Computed values

Cl2 Cs1 Li1 in P3$_2$21
functional: hybrid DFT (HSE06)
calculated E$_g$ (direct): 6.59 eV

Ca1 F6 Mg1 Rb2 in Fm$\bar{3}$m
functional: DFT (PBE)
calculated E$_g$ (direct): 6.78 eV

Ag3 Cu1 I4 in P$\bar{4}$3m
functional: hybrid DFT (HSE06)
calculated E$_g$ (direct): 2.43 eV
theoretical density: 5.44 g/cc
energy relative to competing phases: 6 meV atom⁻¹

Na1 Nb1 O2 in P6$_3$/mmc
functional: DFT (PBE)
calculated E$_g$ (direct): 1.62 eV

Ac1 F4 Li1 in I4$_1$/a
functional: hybrid DFT (HSE06)
calculated E$_g$ (direct): 9.32 eV

KMnIn2Cl5 in P4/mmm
functional: r2SCAN+rVV10
calculated E$_g$ (direct): 2.95 eV

Al1 Ba4 O8 Sb1 in Cmmm
functional: DFT (r2SCAN)
calculated E$_g$ (direct): 3.54 eV

Fe2 Mn1 S4 in Pmn2$_1$
functional: DFT (r2SCAN)
calculated E$_g$ (direct): 1.14 eV